Computed values

trigonal ZnGa$_2$S$_4$ (space group P$\bar{3}$m1), external pressure of 8 GPa by PBEsol+D3(BJ) -> calculated smallest direct gap 0.980 eV
rhombohedral YCo$_2$NiGa$_4$ (space group R$\bar{3}$m) by HSE06 hybrid DFT -> volume 14.9 Å^3/atom
hexagonal ScPO$_4$ (space group P6$_2$22) by r2SCAN meta-GGA -> formation energy from the elements -3.06 eV atom⁻¹
monoclinic Sr$_2$CuAuO$_4$ (space group C2/m) by HSE06 hybrid DFT -> volume 15.2 Å^3/atom
Zr2SbP (space group P63/mmc) by DFT (PBEsol) -> formation energy from the elements -1.24 eV atom⁻¹
monoclinic SnF$_4$ (space group C2/c) by r2SCAN meta-GGA -> calculated smallest direct gap 4.041 eV
trigonal AlGaWO$_6$ (space group P$\bar{3}$1c) by r2SCAN meta-GGA -> bulk elastic modulus 221 GPa
Ca4Ni4Al (space group C2/m), +1.5% biaxial strain in the (010) plane by HISS -> strain energy E$_s$ 2.668 meV per atom, average in-plane normal stress (+ tensile, − compressive) 1.394 GPa
monoclinic PbCd$_2$ZnSe$_4$ (space group Cm), biaxially strained by +0.8% in the (010) plane by r2SCAN meta-GGA -> strain energy E$_s$ 0.693 meV per atom, average in-plane normal stress (+ tensile, − compressive) 0.553 GPa
monoclinic ordered Ge$_{1.25}$Si$_{1.75}$C (space group Pm), -1% strain applied along the [001] axis by MACE-MPA-0 (machine-learned potential) -> strain energy E$_s$ 0.504 meV per atom, longitudinal stress in uniaxial tension (+) or compression (−) -1.026 GPa
rhombohedral TaO$_2$ (space group R$\bar{3}$m) by BEEF-vdW (remark: doubtful: it relaxed to a cell whose proportions differ from the given one's by over 8%) -> mean density of states in a window of roughly ±0.2 eV centred on E$_F$ 0.747 states/eV per atom
cubic ZrPdCuIn (space group F$\bar{4}$3m) by LAK -> volume 18.1 Å^3/atom
TiZr3Co4 (space group Pmmm) by MACE-MPA-0 (machine-learned potential) -> formation energy from the elements -0.29 eV atom⁻¹
rhombohedral ordered Cd$_{0.25}$Zn$_{0.75}$O (space group R$\bar{3}$m), biaxially strained by +2% in the (0001) plane by r2SCAN meta-GGA -> photon energy at which the absorption coefficient reaches 10 μm⁻¹ 2.878 eV, reflectivity at 589 nm 18.11 %, real refractive index (589 nm) 2.474, optical extinction coefficient at a wavelength of 589 nm 0.127, real refractive index (193 nm) 2.071, optical extinction coefficient at a wavelength of 193 nm 0.824
rhombohedral TiMoCo$_{10}$ (space group R$\bar{3}$) by r2SCAN meta-GGA (remark: doubtful: it includes the strain energy of another functional's geometry) -> formation energy from the elements 0.07 eV atom⁻¹
AgCuPdSn (space group Pmmm) by SG4 -> formation energy from the elements -0.21 eV atom⁻¹
hexagonal Pd$_3$Ni$_{13}$ (space group P$\bar{6}$m2), external pressure of 2.5 GPa by DFT (PBEsol) -> mean density of states in a window of roughly ±0.4 eV centred on E$_F$ 1.561 states/eV per atom, degree of spin polarisation around E$_F$ -62.88 %, highest spin moment of any atom 0.711 μB
hexagonal close-packed Al by DFT (PBEsol) -> bulk elastic modulus 79 GPa [observed: Al (Fm-3m): bulk modulus = 75 GPa (293 K)]
monoclinic Co$_3$AgCu$_4$ (space group P2/m) by DFT (PBEsol) -> total magnetic moment per atom 0.57 μB per atom
orthorhombic Tl$_2$AgSb (space group Amm2), external pressure of 1 GPa by r2SCAN meta-GGA -> unit cell dimension a 4.743 Å, length of lattice vector b 5.921 Å, unit-cell parameter c 8.059 Å, crystallographic density D$_x$ 9.367 g/cc, average nearest-neighbor distance 2.874 Å, distance from antimony to the closest atom in its first coordination shell 2.750 Å
monoclinic C$_{18}$Cl$_{12}$ (space group C2/c) by rVV10 -> orientationally averaged effective hole mass (harmonic average) 5.771 mₑ, shear modulus (VRH average) 4.77 GPa, VRH-averaged elastic modulus E 12.27 GPa, isotropic Poisson ratio (VRH) 0.286
trigonal InBAs$_2$ (space group P3m1), same cell size and shape as InBP$_2$ by r2SCAN meta-GGA -> average nearest-neighbor distance 2.196 Å, mean first-shell distance at the As site 2.243 Å
SrPbNb4O12 (space group P2/m), on the lattice of BaSrNb4O12 by DFT (PBEsol) -> orientationally averaged effective hole mass (harmonic average) 1.829 mₑ
zinc blende BeS, biaxially strained by +1% in the (001) plane by DFT (PBEsol) -> orientationally averaged effective hole mass (harmonic average) 0.493 mₑ, strain energy E$_s$ 1.315 meV per atom, average in-plane normal stress (+ tensile, − compressive) 1.669 GPa